DFT results

YGe3(010) (Cmcm)/Ir(100) (Fm-3m) interface, fit 2 | r²SCAN+rVV10 | work of separation 5.30 J/m2 | smallest cross-interface atomic separation 2.50 Å | contact potential difference -0.545 eV
NbO2(100) (I4_1/a)/MgF2(100) (P4_2/mnm) interface | r²SCAN+rVV10 | work of separation 0.921 J/m2 | smallest cross-interface atomic separation 1.96 Å | interface dipole potential step ΔV -0.549 eV
Ti5Si4(001) (P4_12_12)/Mo3Ga(100) (Pm-3n) interface | r²SCAN+rVV10 | work of separation 4.86 J/m2 | smallest cross-interface atomic separation 2.47 Å | contact potential difference 0.462 eV
LaTe(100) (Fm-3m)/Ba2HfS4(001) (I4/mmm) interface | r²SCAN+rVV10 (remark: this method failed a lab check: work of separation) | work of separation 0.523 J/m2
GaP(111)A (F-43m)/YOF(0001) (R-3m) interface, fit 2 | r²SCAN+rVV10 | work of separation 0.671 J/m2 | smallest cross-interface atomic separation 2.17 Å | interface dipole potential step ΔV 0.793 eV
BaO(100) (Fm-3m)/BaMoO4(112) (I4_1/a) interface, fit 2 | r²SCAN+rVV10 | work of separation 0.631 J/m2 | smallest cross-interface atomic separation 2.51 Å | interface dipole potential step ΔV -1.13 eV
SrMg(100) (Pm-3m)/MoP(10-11) (P-6m2) interface | r²SCAN+rVV10 | work of separation 2.64 J/m2 | smallest cross-interface atomic separation 2.49 Å | contact potential difference -1.03 eV
HfO2(111) (Fm-3m)/ZnO(10-10) (P6_3mc) interface | r²SCAN+rVV10 | work of separation 1.49 J/m2 | smallest cross-interface atomic separation 1.96 Å | interface dipole potential step ΔV 0.548 eV
GaP(110) (F-43m)/RuSb2(110) (Pnnm) interface, fit 2 | r²SCAN+rVV10 | work of separation 0.979 J/m2 | smallest cross-interface atomic separation 2.54 Å | interface dipole potential step ΔV 0.398 eV
P-3m1 BaMg2Bi2(10-11) on P-3m1 SrZn2P2(10-11) | r²SCAN+rVV10 | work of separation 0.668 J/m2 | smallest cross-interface atomic separation 2.62 Å | interface dipole potential step ΔV 0.0892 eV
InGaZnO4(11-20) (R3m)/Al2O3(01-12) (R-3c) interface | r²SCAN+rVV10 | work of separation 1.52 J/m2 | smallest cross-interface atomic separation 1.79 Å | interface dipole potential step ΔV -0.303 eV
InBr(110) (Cmcm)/GaAs(110) (F-43m) interface | r²SCAN+rVV10 | work of separation 0.503 J/m2 | smallest cross-interface atomic separation 2.49 Å | interface dipole potential step ΔV -1.00 eV